Simulation summary

r2SCAN+U run on CoGaAlO4 in P4122 finished: mean Bader basin volume (Co) = 8.6 Å³, mean Bader basin volume (Ga) = 6.7 Å³, mean Bader basin volume (Al) = 3.8 Å³, mean Bader basin volume (O) = 12.5 Å³
r²SCAN run on La3Ru2Sn3 in No. 12 finished: mean Bader basin volume (La) = 23.8 Å³, mean Bader basin volume (Ru) = 22.3 Å³, mean Bader basin volume (Sn) = 30.9 Å³
r2SCAN+rVV10 run on C14H14MnN4O4 in No. 45 finished: mean Bader basin volume (Mn) = 10.6 Å³, mean Bader basin volume (C) = 9.8 Å³, mean Bader basin volume (O) = 14.3 Å³, mean Bader basin volume (N) = 15.2 Å³, mean Bader basin volume (H) = 5.1 Å³
r²SCAN run on HfVAs in No. 62 finished: mean Bader basin volume (Hf) = 14.8 Å³, mean Bader basin volume (V) = 12.7 Å³, mean Bader basin volume (As) = 21.0 Å³
r²SCAN run on Mg5RhAu4 in P4/mmm finished: mean Bader basin volume (Mg) = 5.5 Å³, mean Bader basin volume (Rh) = 26.1 Å³, mean Bader basin volume (Au) = 28.7 Å³
r2SCAN+U+rVV10 run on Rb2NiBr6 in Fm-3m finished: mean Bader basin volume (Rb) = 26.3 Å³, mean Bader basin volume (Ni) = 10.0 Å³, mean Bader basin volume (Br) = 33.1 Å³
r²SCAN run on V5MnRu2 in No. 139 finished: mean Bader basin volume (V) = 10.7 Å³, mean Bader basin volume (Mn) = 14.6 Å³, mean Bader basin volume (Ru) = 17.9 Å³
r²SCAN run on CuAgZnAl in P4mm finished: mean Bader basin volume (Cu) = 15.8 Å³, mean Bader basin volume (Ag) = 18.9 Å³, mean Bader basin volume (Zn) = 12.8 Å³, mean Bader basin volume (Al) = 9.3 Å³